At the r²SCAN+rVV10 level, 3-atom Co cluster supported on α-cristobalite SiO$_2$(101) with a single-silanol density of 4.9 nm⁻² (without surface reaction) (remark: this method missed its lab check; may include a change of the surface itself; rests on an intact structure that is metastable against reacting with the surface) shows an energy of the non-flat (heaped or upright) geometry referenced to the flat-lying geometry of -0.09 eV.
According to r²SCAN+rVV10, W_5 on OH-covered monoclinic HfO$_2$($\bar{1}$11) (terminal OH: 2.3 nm⁻², bridging OH: 2.3 nm⁻²) (without surface reaction) (remark: this method missed its lab check; rests on an intact structure that is metastable against reacting with the surface; the flat form isn't level) has an energy of the non-flat (heaped or upright) geometry referenced to the flat-lying geometry of -2.37 eV.
According to rev-vdW-DF2, a 4-atom Cu cluster on Si(100)-(2×1), with one H on each dimer atom (unreacted with the surface) (remark: the same calculation in r2SCAN+rVV10 missed its lab check; an atom lies within the surface; rests on an intact structure that is metastable against reacting with the surface; the flat form isn't level) has an energy of the non-flat (heaped or upright) geometry referenced to the flat-lying geometry of 0.12 eV.
According to r²SCAN+rVV10, adsorbed Sb cluster of size n = 2 on Rh(111) (without surface reaction) (remark: this method missed its lab check; the slab's magnetism may be an artefact) has an energy of the non-flat (heaped or upright) geometry referenced to the flat-lying geometry of 3.76 eV.
At the rev-vdW-DF2 level, Mg_5 cluster supported on a MoTe$_2$ monolayer (without surface reaction) (remark: the same calculation in r2SCAN+rVV10 missed its lab check) shows an energy of the non-flat (heaped or upright) geometry referenced to the flat-lying geometry of 0.37 eV.
According to rev-vdW-DF2, Al_4 cluster supported on a MoSe$_2$ monolayer (without surface reaction) (remark: the same calculation in r2SCAN+rVV10 missed its lab check) has an energy of the non-flat (heaped or upright) geometry referenced to the flat-lying geometry of 0.68 eV.
According to r²SCAN+rVV10, an adsorbed tungsten cluster of 6 atoms on clean monoclinic ZrO$_2$($\bar{1}$11) (without surface reaction) (remark: this method missed its lab check; rests on an intact structure that is metastable against reacting with the surface) has an energy of the non-flat (heaped or upright) geometry referenced to the flat-lying geometry of -1.52 eV.
According to r²SCAN+rVV10, a supported Zn_4 cluster on Mo(110) with a half-monolayer (2×1) adlayer of O in 3-fold hollows (without surface reaction) (remark: this method missed its lab check; a larger cell may hold a lower, longer shape; rests on an intact structure that is metastable against reacting with the surface; the flat form isn't level) has an energy of the non-flat (heaped or upright) geometry referenced to the flat-lying geometry of 0.18 eV.
According to DFT-PBEsol, Mg_6 on clean ZrN(100) (without surface reaction) (remark: the same calculation in r2SCAN+rVV10 missed its lab check; a larger cell may hold a lower, longer shape) has an energy of the non-flat (heaped or upright) geometry referenced to the flat-lying geometry of 1.20 eV.
At the r²SCAN+rVV10 level, adsorbed Zn cluster of size n = 3 on Cu(111) (without surface reaction) (remark: this method missed its lab check; the heaped form may be barely stable, or a saddle) shows an energy of the non-flat (heaped or upright) geometry referenced to the flat-lying geometry of 1.22 eV.
According to r²SCAN+rVV10, adsorbed Ni cluster of size n = 5 on Ir(111) (without surface reaction) (remark: this method missed its lab check) has an energy of the non-flat (heaped or upright) geometry referenced to the flat-lying geometry of 0.84 eV.
According to r²SCAN+rVV10, the Ir6 cluster on a (0001)-oriented α-Al$_2$O$_3$ substrate fluorinated to a surface density of 15.3 bridging F/nm² (without surface reaction) (remark: this method missed its lab check; the program warned about an electronic state; the flat form isn't level) has an energy of the non-flat (heaped or upright) geometry referenced to the flat-lying geometry of -0.61 eV.
According to DFT-PBEsol, adsorbed Mg cluster of size n = 6 on Ta(110) (without surface reaction) (remark: the same calculation in r2SCAN+rVV10 missed its lab check; a larger cell may hold a lower, longer shape) has an energy of the non-flat (heaped or upright) geometry referenced to the flat-lying geometry of 0.93 eV.
At the r²SCAN+rVV10 level, a 2-atom Mn cluster on TiN(111), with a full layer of F in the places of the next N (unreacted with the surface) (remark: this method missed its lab check; its magnetic state differs between methods; an idealized termination) shows an energy of the non-flat (heaped or upright) geometry referenced to the flat-lying geometry of 0.40 eV.
According to DFT-PBEsol, a 3-atom Fe cluster on bare rutile TiO2(110) (unreacted with the surface) (remark: the same calculation in r2SCAN+rVV10 missed its lab check; depends on the slab's thickness) has an energy of the non-flat (heaped or upright) geometry referenced to the flat-lying geometry of 0.62 eV.
At the DFT-PBEsol level, a 4-atom Sb cluster on Pt(111) (unreacted with the surface) (remark: the same calculation in r2SCAN+rVV10 missed its lab check; a larger cell may hold a lower, longer shape) shows an energy of the non-flat (heaped or upright) geometry referenced to the flat-lying geometry of 2.81 eV.